Ti4C2Bi3 in Immm by r2SCAN+rVV10 => average volume per atom 19.9 A^3/atom